spinel Ni$_{2}$CoO$_{4}$ (Fd$\bar{3}$m) by HSE06 -> calculated gap of one spin 5.28 eV
C$_{18}$H$_{15}$ClN$_{2}$O$_{2}$S (P$\bar{1}$) by r2SCAN with spin–orbit coupling -> valence spin splitting 0.00 meV, valence spin splitting coefficient α 0.00 eV Å, conduction spin splitting 0.00 meV, conduction spin splitting coefficient α 0.00 eV Å
AgRh$_{2}$S$_{4}$ (Fd$\bar{3}$m) by r2SCAN -> shear modulus 17.2 GPa, Young's modulus 49.1 GPa, Poisson ratio 0.42, density 5.72 g/cm³, hydrostatic bulk modulus 108 GPa, universal anisotropy index 0.04
RbCuHgSe$_{2}$ (P2/c) by r2SCAN+rVV10 -> field gradient Vzz (Rb) 2.69 ×10²¹ V/m², field gradient's asymmetry (Rb) 0.20, quadrupole coupling size (Rb) 8.67 MHz, highest NQR line (Rb) 4.36 MHz, field gradient Vzz (Cu) -8.96 ×10²¹ V/m², field gradient's asymmetry (Cu) 0.41
LiCrP$_{2}$S$_{6}$ (C2/c) by r2SCAN+rVV10 -> mean electron mass 5.00 electron masses
Rb$_{2}$BaPb$_{2}$S$_{4}$ (C2/m) by r2SCAN with spin–orbit coupling -> valence spin splitting 0.00 meV, valence spin splitting coefficient α 0.00 eV Å, conduction spin splitting 0.00 meV, conduction spin splitting coefficient α 0.00 eV Å
HfNF (R$\bar{3}$m) by r2SCAN -> energy of formation -2.80 eV per atom
Pb$_{2}$Mn(BO$_{3}$)$_{2}$ (C2/m) by r2SCAN+U -> energy of formation -2.09 eV per atom
Cu$_{3}$TaTe$_{2}$S$_{2}$ (Cmm2) by r2SCAN -> mean electron mass 1.00 electron masses
Sr$_{13}$Ca$_{2}$ (P$\bar{1}$) by r2SCAN -> elastic constant (C11) 22.1 GPa, elastic constant (C12) 4.5 GPa, elastic constant (C13) 9.8 GPa, elastic constant (C22) 27.4 GPa, elastic constant (C23) 5.5 GPa, elastic constant (C33) 21.6 GPa
Rb$_{3}$NaIrO$_{4}$ (C2/c) by r2SCAN -> mean spins with what they induce (Ir) 3 μB
KEu(SO$_{4}$)$_{2}$ (P$\bar{1}$) by r2SCAN -> electrons per atom (filled shells, K 3p) 6.0, band centre from the valence band top (filled shells, K 3p) -10.91 eV, electrons per atom (filled shells, Eu 5d) 1.1, band centre from the valence band top (filled shells, Eu 5d) -4.28 eV, electrons per atom (filled shells, Eu 4f) 6.2, band centre from the valence band top (filled shells, Eu 4f) -0.93 eV
C$_{32}$H$_{36}$N$_{2}$ (P$\bar{1}$) by r2SCAN+rVV10 shifted to the HSE06 gap -> refractive index at long wavelengths 1.94, electronic permittivity 3.77, refractive index at 589 nm 2.30, birefringence at long wavelengths 0.758, birefringence at 589 nm 1.508, onset of direct absorption at 1 per μm 2.43 eV
Na$_{2}$Nb$_{4}$O$_{7}$(SeO$_{3}$)$_{4}$ (P$\bar{1}$) by r2SCAN -> mean Bader charge (Na) 0.91 e, mean Bader charge (Nb) 2.91 e, mean Bader charge (Se) 2.14 e, mean Bader charge (O) -1.16 e
Ca$_{2}$PtCu (P2$_{1}$/m) by r2SCAN -> volume 23.1 Å³ per atom
Ba$_{3}$MgIr$_{2}$O$_{9}$ (P$\bar{3}$m1) by r2SCAN -> calculated band gap with spin-orbit coupling 0.00 eV